r²SCAN+rVV10 run on AgGaSiSe4 [I-4] finished: single-axis rms displacement u_rms (Ag, 298 K) = 0.157 Å, single-axis rms displacement u_rms (Ga, 298 K) = 0.110 Å, single-axis rms displacement u_rms (Si, 298 K) = 0.106 Å, single-axis rms displacement u_rms (Se, 298 K) = 0.117 Å
r²SCAN+rVV10 run on ordered AgIn0.5Al0.5Te2 [I-4] finished: single-axis rms displacement u_rms (Ag, 298 K) = 0.178 Å, single-axis rms displacement u_rms (In, 298 K) = 0.132 Å, single-axis rms displacement u_rms (Al, 298 K) = 0.123 Å, single-axis rms displacement u_rms (Te, 298 K) = 0.130 Å
r2SCAN meta-GGA run on BaCr2S4 [Pmmn] finished: single-axis rms displacement u_rms (Ba, 298 K) = 0.103 Å, single-axis rms displacement u_rms (Cr, 298 K) = 0.078 Å, single-axis rms displacement u_rms (S, 298 K) = 0.087 Å
r²SCAN+rVV10 run on zinc-blende MgSe finished: single-axis rms displacement u_rms (Mg, 298 K) = 0.123 Å, single-axis rms displacement u_rms (Se, 298 K) = 0.115 Å
r²SCAN+U run on MnGaTeO6 [C2/c] finished: single-axis rms displacement u_rms (Mn, 298 K) = 0.064 Å, single-axis rms displacement u_rms (Ga, 298 K) = 0.068 Å, single-axis rms displacement u_rms (Te, 298 K) = 0.054 Å, single-axis rms displacement u_rms (O, 298 K) = 0.072 Å
r2SCAN meta-GGA run on L10 FePt [P4/mmm] finished: single-axis rms displacement u_rms (Fe, 298 K) = 0.079 Å, single-axis rms displacement u_rms (Pt, 298 K) = 0.067 Å
r2SCAN meta-GGA run on Yb2Sn [P63/mmc] finished: single-axis rms displacement u_rms (Yb, 298 K) = 0.119 Å, single-axis rms displacement u_rms (Sn, 298 K) = 0.100 Å
r2SCAN meta-GGA run on Ni4B3 [C2/c] finished: single-axis rms displacement u_rms (Ni, 298 K) = 0.066 Å, single-axis rms displacement u_rms (B, 298 K) = 0.073 Å
r2SCAN meta-GGA run on ZnAl4O7 [C2/c] finished: single-axis rms displacement u_rms (Zn, 298 K) = 0.083 Å, single-axis rms displacement u_rms (Al, 298 K) = 0.071 Å, single-axis rms displacement u_rms (O, 298 K) = 0.083 Å
r2SCAN meta-GGA run on barite (BaSO4) finished: single-axis rms displacement u_rms (Ba, 298 K) = 0.106 Å, single-axis rms displacement u_rms (S, 298 K) = 0.096 Å, single-axis rms displacement u_rms (O, 298 K) = 0.133 Å
r2SCAN meta-GGA run on LiScS2 [R-3m] finished: single-axis rms displacement u_rms (Li, 298 K) = 0.164 Å, single-axis rms displacement u_rms (Sc, 298 K) = 0.085 Å, single-axis rms displacement u_rms (S, 298 K) = 0.084 Å
r2SCAN meta-GGA run on HfTaO3N [P21] finished: single-axis rms displacement u_rms (Hf, 298 K) = 0.051 Å, single-axis rms displacement u_rms (Ta, 298 K) = 0.048 Å, single-axis rms displacement u_rms (O, 298 K) = 0.068 Å, single-axis rms displacement u_rms (N, 298 K) = 0.061 Å